First-principles data

At the r²SCAN level, a neutral O vacancy in β-Sr2SiO4 [P21/c] (site 4e at 0.29 0.0 0.57, O-rich) shows a formation energy of 6.06 eV.

At the r²SCAN level, the neutral point defect V_Ga in Ga3AlN4 [P-43m, cubic] (Ga-rich) shows a formation energy of 7.41 eV.

According to r²SCAN, a neutral Tm vacancy in Tm2Pt [Pnma] (site 4c at 0.01 0.25 0.17, Tm-rich) has a formation energy of 2.05 eV.

According to r²SCAN, the neutral point defect V_Zn in La3Ni3Zn [Cmcm, orthorhombic] (Zn-rich) (remark: ends as Ni on Zn's site beside a vacancy of Ni) has a formation energy of 1.32 eV.

According to r²SCAN, a neutral Ta vacancy in L12 TaRh3 [Pm-3m] (Ta-rich) has a formation energy of 4.75 eV.

According to r2SCAN+U, a neutral O vacancy in Ba2FeWO6 [R-3m] (site 18h at 0.16 0.84 0.46, O-rich) has a formation energy of 5.34 eV.

According to r²SCAN, the neutral point defect V_Ba in Ruddlesden–Popper Ba3Sn2O7 (site 4e at 0 0 0.19, Ba-rich) has a formation energy of 9.25 eV.

According to r2SCAN+rVV10, the neutral point defect V_Ni in Ta2NiSe7 [C2/m, monoclinic] (Ni-rich) has a formation energy of 1.91 eV.

At the r²SCAN level, the neutral point defect V_Co in LaCoGe2 [Cmcm, orthorhombic] (Co-rich) shows a formation energy of 0.45 eV.

At the r2SCAN+rVV10 level, a neutral Br vacancy in Na2PaBr6 [P42/mnm] (site 4f at 0.29 0.29 0, Br-rich) shows a formation energy of 3.35 eV.

At the r²SCAN level, the neutral point defect V_Ge in Ca5Ge2N6 [C2/m, monoclinic] (site 4i at 0.34 0 0.92, Ge-rich) shows a formation energy of 3.88 eV.

According to r²SCAN, the neutral point defect V_Ga in Ba2GaTaO6 [Fm-3m, cubic] (Ga-rich) has a formation energy of 9.48 eV.

According to r²SCAN, a neutral O vacancy in CaSnO3 [R-3] (O-rich) has a formation energy of 4.76 eV.

At the r²SCAN level, the neutral point defect V_Mg in Sr2Mg12Zn7 [P-6, hexagonal] (site 3j at 0.39 0.21 0, Mg-rich) (remark: ends as Zn on Mg's site beside a vacancy of Zn) shows a formation energy of 0.44 eV.

At the r²SCAN level, a neutral Mn vacancy in MnSiN2 [Pna21] (Mn-rich) shows a formation energy of 3.50 eV.

At the r²SCAN level, the neutral point defect V_C in LaNiC2 [Amm2, orthorhombic] (C-rich) shows a formation energy of 1.66 eV.

According to r2SCAN+U, a neutral O vacancy in Mg14CoMnO16 [P4/mmm] (site 1a at 0 0 0, O-rich) has a formation energy of 6.36 eV.

According to r²SCAN, a neutral Cu vacancy in CuInGeS4 [I-4] (Cu-rich) has a formation energy of 1.22 eV.

According to r²SCAN, a neutral Bi vacancy in Ba3SrBiO6 [R-3] (site 3b at 0 0 0.5, Bi-rich) has a formation energy of 1.55 eV.

According to r²SCAN, the neutral point defect V_Ga in CaGa2O4 [Pna21, orthorhombic] (site 4a at 0.09 0.69 0.67, Ga-rich) has a formation energy of 8.22 eV.

At the r2SCAN+rVV10 level, a neutral H vacancy in C14H8Cu2N6O [C2/c] (site 8f at 0.21 0.12 0.8, H-rich) shows a formation energy of 2.44 eV.

At the r²SCAN level, the neutral point defect V_Sb in RuSb [Pnma, orthorhombic] (Sb-rich) (remark: ends as Ru on Sb's site beside a vacancy of Ru) shows a formation energy of 2.35 eV.

According to r²SCAN, the neutral point defect V_Y in Y2Ge2O7 [P43212, tetragonal] (Y-rich) has a formation energy of 15.05 eV.

At the r²SCAN level, a neutral Ni vacancy in Mg3Ni20B6 [Fm-3m] (site 32f at 0.39 0.39 0.39, Ni-rich) shows a formation energy of 1.43 eV.

According to r²SCAN, the neutral point defect V_N in HfTi7N8 [Fm-3m, cubic] (site 8c at 0.25 0.25 0.25, N-rich) has a formation energy of 2.91 eV.

At the r²SCAN level, the neutral point defect V_Ca in Ca2BiScO6 [P21/c, monoclinic] (Ca-rich) shows a formation energy of 9.65 eV.

At the r²SCAN level, the neutral point defect V_Si in Ba2Zn4GaSi3 [P-4m2, tetragonal] (site 1d at 0 0 0.5, Si-rich) shows a formation energy of 0.55 eV.

According to r2SCAN+U, a neutral Fe vacancy in FeNbO4 [C2/m] (Fe-rich) has a formation energy of 8.45 eV.

At the r2SCAN+U level, the neutral point defect V_Ca in orthorhombic CaMoO3 (Ca-rich) shows a formation energy of 5.57 eV.

According to r²SCAN, the neutral point defect V_O in Sr9Cu2Zn4O14 [C2/m, monoclinic] (site 4i at 0.08 0 0.59, O-rich) has a formation energy of 4.60 eV.

According to r²SCAN, a neutral Ba vacancy in Ba2Zn2As2O [P63/mmc] (site 2a at 0 0 0, Ba-rich) has a formation energy of 5.05 eV.

According to r²SCAN, the neutral point defect Vac_Y in YVB4 [Pbam, orthorhombic] (Y-rich) has a formation energy of 6.00 eV.